Simulation summary

Within vdW-DF3-opt1, ZrTeHBr (R3m, rhombohedral) is found to have an E_form of -1.1 eV per atom.
Within AM05, LiLaPtSn (F4̄3m, cubic) is found to have an E_form of -0.8 eV per atom.
WB2 (R-3m) was studied in r2SCAN, where its E_form equals -0.3 eV per atom.
Ti₄C₅ (I4/m, tetragonal) was studied in AM05 (remark: doubtful: it includes the strain energy of another functional's geometry), where its E_form equals 0.0 eV per atom.